Computed values

With DFT (r2SCAN), we obtain for a Cu atom occupying a Mg lattice site in MgO (most stable configuration of each charge state) (remark: not checked against measurements) a transition level above valence band (0/-1) of 3.09 eV, a pressure coefficient of the transition level's height above the valence band (0/-1) of 25 meV/GPa and a pressure coefficient of the transition level's depth below the conduction band (0/-1) of 36 meV/GPa. With hybrid DFT (HSE06), we obtain for interstitial O in amorphous In-Ga oxide (In:Ga = 2:1) (at a site where it rests at charge 0 as a peroxide ion, with O bonded to In at 2.26 Å, In at 2.35 Å, and O bonded to Ga at 1.93 Å, In at 2.21 Å, In at 2.40 Å) (remark: a learned potential made the glass; not checked against measurements, and a related check on crystals missed; the RPA puts such levels lower in energy; one site in one model; includes a lasting rearrangement of the glass) a transition level below conduction band (0/-2) of 1.19 eV. With RPBE on rescaled rev-vdW-DF2 geometries, we obtain for a single Si impurity on a subsurface Co site 1.9 Å deep in ferromagnetic Co(0001) (remark: the same calculation in rev-vdW-DF2 missed its lab check on pure metals) a substitution energy (Si taken from solid Si, Co returned to ferromagnetic solid Co) of -0.70 eV and a segregation energy (from the like site 4.0 Å deep, negative if this site is favored) of 0.15 eV. With r2SCAN on PBEsol geometries, we obtain for randomly placed interstitial O atoms in RuSi [Pm-3m] (2.8 per 100 lattice sites) a rough share of the projected density of states at the Fermi level (on Si) of 18 %, a rough share of the projected density of states at the Fermi level (on Ru) of 81 % and a rough share of the projected density of states at the Fermi level (on O) of 1 %. With r2SCAN with semicore states, we obtain for a Zn atom (bonded to 4 O at 1.99 to 2.05 Å) in amorphous In-Ga-Zn oxide (In:Ga:Zn = 2:2:1) (defect-free, quenched sample 7) (remark: such values missed their lab check; a learned potential made the glass) a quadrupole coupling C_Q of ⁶⁷Zn of 12.9 MHz. Calculations on a C atom (bonded to H, O and 2 C; one of 4 alike) of intact adsorbed Hf(OiPr)4 on hydroxylated α-Al2O3(0001), with 15.3 bridging OH per nm² (coverage 0.73 per nm²) with r2SCAN on r2SCAN+rVV10 geometries yield a Bader charge of C (ground state) of 0.53 e, a Bader charge of C (with the core hole, counting its charge) of -0.56 e, an adsorbate's gain of Bader electrons with the core hole (which overstates the charge transfer) of 0.09 and a range of the initial-state C 1s shifts over the like atoms (highest less lowest) of 0.29 eV. Calculations on the I–Br bond in gas-phase IBr with B2GP-PLYP-D3(BJ)//ωB97X-D3(BJ) (remark: not checked against measurements) yield a bond dissociation energy at 0 K of 1.65 eV. With scalar-relativistic r2SCAN, we obtain for an isolated system of one neutral nitrogen atom and one neutral tellurium atom (lowest state found, referenced to the free atoms) (remark: not checked against measurements) an interaction energy (0.45 Å apart) of 1033.1 eV, an interaction energy (0.5 Å apart) of 767.0 eV, an interaction energy (0.6 Å apart) of 435.3 eV, an interaction energy (0.7 Å apart) of 259.4 eV, an interaction energy (0.8 Å apart) of 162.1 eV and an interaction energy (0.9 Å apart) of 104.0 eV. With scalar-relativistic LDA, we obtain for an isolated system of one neutral beryllium atom and one neutral silicon atom (different orbitals for different spins, lowest state found) (remark: unlike r2SCAN's) a net number of unpaired spins (1.2 Å apart) of 0.00. Calculations on gaseous SnMe3(tBu) (name: (tert-butyl)trimethyltin) with ωB97M-V without VV10//ωB97X-D3(BJ) yield a dipole moment of 0.03 D. Calculations on the reaction Si-H + H2O → Si-OH + H2 of one molecule with one Si-H bond in amorphous SiC:H with a hydrogen content of 42 at.% (simulation cell Si$_{40}$C$_{44}$H$_{60}$) (single 1.48 Å bond chosen as typical, d(Si–H) = 1.48 Å and d(Si–C) = 1.92, 1.93, 2.03 Å at the attacked Si, leaving H coordinated to 1 Si) with r2SCAN+rVV10 (remark: not checked against measurements; the glass is a bond-switching model) yield an energy of the molecule beside the bond before it reacts (relative to the free gas and the empty glass) of -0.22 eV. Calculations on h-BN-like Al$_{0.67}$Sc$_{0.33}$N with 6.25% Hf and 2.08% compensating vacancies on the cation sublattice, constrained to be planar (zero external stress, random alloy modelled by one Al$_{28}$Sc$_{16}$Hf$_{3}$N$_{48}$ SQS) with r2SCAN+rVV10 yield an effective coordination number of Al of 4.5, a mean bond length of Al of 1.978 Å, an effective coordination number of Sc of 4.8, a mean bond length of Sc of 2.111 Å, an effective coordination number of Hf of 4.7 and a mean bond length of Hf of 2.094 Å.